Calculated properties

- Ti2 W1(110) (space group I4/mmm, tetragonal), thickness t = 13.5 Å: LDA DOS within ~0.2 eV of E_F 1.606 states/eV per atom
- Ti1 V3 (space group Cmcm, orthorhombic): MS1 DOS within ~0.2 eV of E_F 1.561 states/eV per atom
- PtNi5Al6 (space group Cmmm), neutral Ni vacancy (site 3 of 3), 36-atom cell: PBEsol DOS within ~0.4 eV of E_F 0.415 states/eV per atom
- BaSrPtZn (space group R3m), neutral Ba-on-Sr antisite, 28-atom cell, from the pure elements: r²SCAN formation energy 0.07 eV